Simulation summary

When LiMg2AlSe4 (I-4) is calculated with PBEsol, the elastic constant C33 is 56.55 GPa, the elastic constant C44 is 22.04 GPa, the Poisson's ratio (Hill average) is 0.335, the longitudinal speed of sound in a polycrystal is 4.400 km/s, the transverse speed of sound in a polycrystal is 2.191 km/s and the elastic Debye temperature is 252.4 K. We ran PBEsol on LiHfNO (P-6m2) (remark: doubtful: two programs disagree under PBEsol) and found that its elastic constant C33 is 506.5 GPa. When ordered PbSi0.5Ge1.5 (P3m1) is calculated with PBEsol, the elastic constant C33 is 92.71 GPa, the elastic constant C44 is 23.29 GPa, the Poisson's ratio (Hill average) is 0.285, the longitudinal speed of sound in a polycrystal is 3.562 km/s, the transverse speed of sound in a polycrystal is 1.954 km/s and the elastic Debye temperature is 213.8 K. We ran BEEF-vdW on Ir2In3 (P-3m1) and found that its elastic constant C33 is 222.8 GPa, its elastic constant C44 is 40.73 GPa, its Poisson's ratio (Hill average) is 0.335, its longitudinal speed of sound in a polycrystal is 3.908 km/s, its transverse speed of sound in a polycrystal is 1.945 km/s and its elastic Debye temperature is 238.1 K. When RbMgBiBr6 (P312) is calculated with PBEsol, the elastic constant C33 is 10.92 GPa, the elastic constant C44 is 5.46 GPa, the Poisson's ratio (Hill average) is 0.327, the longitudinal speed of sound in a polycrystal is 2.196 km/s, the transverse speed of sound in a polycrystal is 1.113 km/s and the elastic Debye temperature is 111.5 K. We ran HSE06 on Ta4Mo3 (P6/mmm) and found that its elastic constant C33 is 365.0 GPa, its elastic constant C44 is 46.43 GPa, its Poisson's ratio (Hill average) is 0.360, its longitudinal speed of sound in a polycrystal is 4.864 km/s, its transverse speed of sound in a polycrystal is 2.276 km/s and its elastic Debye temperature is 294.6 K. We ran PBEsol on LaAgOS (P4/nmm) and found that its elastic constant C33 is 99.03 GPa, its elastic constant C44 is 36.49 GPa, its Poisson's ratio (Hill average) is 0.291, its longitudinal speed of sound in a polycrystal is 4.513 km/s, its transverse speed of sound in a polycrystal is 2.450 km/s and its elastic Debye temperature is 310.9 K. We ran PBEsol on Ir3Ga2Al (P4/mmm) and found that its elastic constant C33 is 312.3 GPa, its elastic constant C44 is 86.27 GPa, its Poisson's ratio (Hill average) is 0.364, its longitudinal speed of sound in a polycrystal is 4.768 km/s, its transverse speed of sound in a polycrystal is 2.203 km/s and its elastic Debye temperature is 309.3 K.